DFT results

SnGeTe2 [R3m]; phonons at Γ and the response to a field (r²SCAN+rVV10); relative permittivity ε$_r$ (static, AMSET input): 126.6; ħω_po: 17 meV
titanium silicon carbide (Ti$_3$SiC$_2$) [P6$_3$/mmc]; anisotropic Eliashberg theory in PBEsol; anisotropic Eliashberg T$_c$: 0.0 K